DFT results

Ca2Nb2O7 in Pna21 was studied in r²SCAN, where its shear modulus equals 69 GPa and its Young's modulus equals 177 GPa.